Computed values

r2SCAN predicts that rhombohedral BiAlO3 [R3c, #161] has a high-frequency dielectric constant ε∞ (r2SCAN) of 5.43.
r2SCAN predicts that NaTlTeO3 [P31] has a high-frequency dielectric constant ε∞ (r2SCAN) of 4.31.